First-principles data

Within r²SCAN ΔSCF on r²SCAN+rVV10 geometries, a Si atom (bonded to O and 3 C) of intact adsorbed SiMe3(OMe) on pristine Rh(111) (coverage 1.01 per nm²) (remark: not checked against measurements; the hole is probably overscreened in this small cell) is found to have a core-level Si 2p3/2 binding-energy shift (relative to Si bonded to O and 3 C in gaseous SiMe3(OMe), after adding the adsorbate-free surface's work function) of -0.07 eV and a final-state (screening) part of the Si 2p3/2 shift (relative to Si bonded to O and 3 C in gaseous SiMe3(OMe), after adding the adsorbate-free surface's work function) of -1.73 eV.

Within DFT (r2SCAN), an O vacancy near the Si4O5N2-on-Si(001) interface after H addition to the defect (0.3 Å into the amorphous Si4O5N2 from interface 1) (remark: one site in one model; shallow levels aren't counted; its depth differs with its charge) is found to have a preferred charge state for a Fermi level at the Si valence-band edge of 1 e and a stable defect charge at the n-type limit of the Si gap (E_F = E_CBM) of -1 e.

Within rev-vdW-DF2, the reaction C6H6* → cyclo[CCHCHCHCHCH]* + H* on Mo(110) (remark: not checked against measurements) is found to have a reaction energy at infinite separation of the adsorbed species of 0.11 eV.

Within r²SCAN on HSE06 geometries, a N interstitial defect (N_i) in ordered Hf0.5Zr0.5O2 (Pc) (polar orthorhombic phase, Hf and Zr in alternate (001) planes, charge -2, spin 1/2, about C1 symmetry, nucleus: Zr with 1 N at 2.11 Å and 7 O at 2.14 to 2.61 Å, 2.11 Å from the atom with the most spin) (remark: this charge is never the stable one; the isotropic part is numerically unsure by about 3 MHz; the isotropic part lacks core polarization; in a test radical the isotropic part was over 25% off the all-electron value) is found to have an isotropic component of the ⁹¹Zr hyperfine tensor of 13.3 MHz.

SiH4 on acac-precovered Ir(111) (3.1 acac/nm²) (1.61 nm² cell, acac: acetylacetonate) was studied in RPBE//rev-vdW-DF2 (remark: the same calculation in rev-vdW-DF2 missed its lab check on clean surfaces; a pose with a barely broken bond is lower; an adsorbed state may be short-lived; it may split as it lands; the layer has a lower arrangement that the search missed; the search may have missed a lower arrangement of the layer), where its energy of adsorption (negative = exothermic) equals 0.18 eV.

the product complex of the gas-phase protolysis Cu(iPr-amd) + HCOOH → Cu(HCOO) + HiPr-amd (singlet; HiPr-amd: N,N'-diisopropylacetamidine, iPr-amd: N,N'-diisopropylacetamidinate) was studied in ωB97X-D3(BJ), where its H–N distance (bond formed in the reaction) equals 1.03 Å and its H-N Mayer bond order (bond formed by the reaction) equals 0.93.

Bis(ethylcyclopentadienyl)ruthenium adsorbed on a full inhibitor layer of butylphosphonic acid (bound by BuPO3H2 + OH* → PC4H10O3* + H2O; 4.5 per nm²), less one molecule per cell, on hydroxylated m-ZrO2(-111) surface (4.5 bridging OH/nm²) (1.33 nm² cell, gas at 10 Pa) was studied in transition-state theory on rev-vdW-DF2//r²SCAN+rVV10 (remark: not checked against measurements; the reference layer relaxed to a lower form; with estimated vibrations), where its log10 of the equilibrium fractional coverage by the intact molecule at 250 °C, ignoring reactions equals -6.6.

the elementary step SiCl3N(C(CH3)(NCH3))(CH3)* → SiCl3* + Me-amd* on the silicon-terminated (111) surface of CoSi2 (Me-amd: N,N'-dimethylacetamidinate) was studied in RPBE//rev-vdW-DF2 (remark: only an estimate, as no saddle converged), where its apparent activation energy relative to the gas-phase reactant equals 1.89 eV.

the aqueous cleavage of the Ti-O bond of Ti(OH)2F-OTi(OH)3 (a cluster model of TiO2) by OH⁻ (3 further explicit waters, etchant at 1 mol/L, hydrolysis) was studied in PBE0-D3(BJ)/SMD//B3LYP-D4 (remark: this method missed its lab check; the change with temperature is unreliable; the metal has fewer neighbors than in many solids, so may react far more easily than its film; the metal may hold too few waters; ωB97M-V's barriers on metals are below measured ones; forms with a further bridge, which can be much lower, were left out), where its log10 of the pseudo-first-order Eyring rate constant per bond in s⁻¹ at 80 °C and 1 mol/L etchant equals 5.7.

SiI_ads → I_ads + Si_ads on the (111) surface of copper was studied in rev-vdW-DF2 (remark: not checked against measurements), where its reaction energy at infinite separation of the adsorbed species equals -0.29 eV.

Within r²SCAN+rVV10, Hf0.5Zr0.5O2, polar orthorhombic phase (Pca21) ((001) film at 0% biaxial strain, one quasi-random Hf16Zr16O64 cell, uniform polarization reversal through the tetragonal structure) is found to have a V/N_cation at the transition state of 33.58 Å^3 and a calculated VBM–CBM gap (at the transition state) of 4.9 eV.

Within DFT (r2SCAN), C on N's site next to a vacancy of N in beta-Si3N4 (P63/m) (charge 0, on the N site with 3 Si at 1.73 Å and the N site with 3 Si at 1.73 to 1.74 Å) is found to have a N Bader charge (mean of 3 atoms, 3.6 Å from defect centre) of -2.30 e, a net atomic charge from Bader analysis for one N atom 3.7 Å from the center of the defect of -2.30 e and a N Bader charge (mean of 2 atoms, 4.1 Å from defect centre) of -2.31 e.